DFT results

alpha-quartz GeO2; r2SCAN; density: 4.26 g/cm³; energy above competing phases: 58 meV/atom; cohesive energy: 4.95 eV/atom; vs lab value: density 4.25 g/cm³ (hexagonal, 298 K), cohesive energy 4.9094 eV per atom (hexagonal, 0 K)
CsSr3Ge4 (space group Pmmn, orthorhombic); r2SCAN; density: 4.54 g/cm³; energy above competing phases: 38 meV/atom; cohesive energy: 3.28 eV/atom; states at Fermi level: 0.29 per eV per atom